{"formula": "monoclinic HfO2", "sg": "P21/c", "case": "Ba on Hf's site next to interstitial H, net spin 0 μB at charge +1 and 1 μB at charge 0", "xc": "r²SCAN", "remark": "one charge is never the lowest (negative U); this method missed its lab check", "(1+/0) thermodynamic transition level above the valence band edge [eV]": 0.53, "(1+/0) thermodynamic transition level below the conduction band edge [eV]": 4.05}
{"formula": "α-cristobalite SiO2(101) slab with single (Q3) silanols at a coverage of 4.9 nm⁻²", "case": "C atom (in C7H17HfN2O2; bonded to 3 H and C; one of 2 alike) of the adsorbed product of the step O-Hf(NEtMe)3* + HCOOH → O-Hf(NEtMe)2(O2CH)* + HNEtMe (earlier: Hf(NEtMe)4 binds at O-H and loses NEtMe as HNEtMe), surface concentration Γ = 0.61 nm⁻²", "xc": "PBEsol ΔSCF on r2SCAN+rVV10 geometries", "remark": "not checked against measurements; the product may have lower forms", "ΔBE(C 1s) vs. C bonded to 3 H and 1 C in Hf(NEtMe)4(g) [eV]": -0.28}